Simulation summary

Calculations on TaNbRu4Co2 (I4/mmm) with PBEsol yield an incompressibility of 288 GPa.